Computed values

1. MgCdZn4S6 (P3m1): DFT (PBEsol) elastic constant C13 45.73 GPa, elastic constant C33 131.6 GPa, elastic constant C44 21.27 GPa, Poisson's ratio (Hill average) 0.334, longitudinal speed of sound in a polycrystal 5.153 km/s, transverse speed of sound in a polycrystal 2.574 km/s